- α-cristobalite SiO2(101) with 4.9 single silanols per nm², Fe atom (in CHFeO2; bonded to 2 O, and to 2 O of the surface) of the adsorbed product of the step O-Fe(C5H5)* + HCOOH → O-Fe(O2CH)* + CpH (earlier: FeCp2 binds at O-H and loses Cp as CpH), coverage 0.61 per nm²: PBEsol ΔSCF on r2SCAN+rVV10 geometries (remark: its lab check passed, but had no case like this; its calibration, in a metal, may not carry over; the product may have lower forms; less sure, as electrons probably drifted into a level that the hole pulls down; about the mean of a spin-split line; functionals disagree widely; less sure for a transition metal in a compound) Fe 2p3/2 core ionization energy (relative to the vacuum level of the surface with no adsorbate, calibrated using one experimental peak) 715.35 eV